Crystal, System, Functional, Remark, Mean number of Ir neighbours of Ir, Mean number of Ta neighbours of Ir, Mean number of Ir neighbours of Ta, Mean number of Ta neighbours of Ta
am-Ir₄₅Ta₅₅, "spin-degenerate, interatomic distances up to the covalent bond length sum rA + rB plus 0.45 Å", DFT-r2SCAN, a learned potential made the glass, 3.72, 7.60, 6.22, 7.49